{"compound": "orthorhombic CrO3 (chromic anhydride)", "space_group": "Pmc2_1", "method": "r2SCAN+rVV10", "mean Bader atomic volume of chromium [Å3]": 7.0, "mean Bader atomic volume of oxygen [Å3]": 15.6}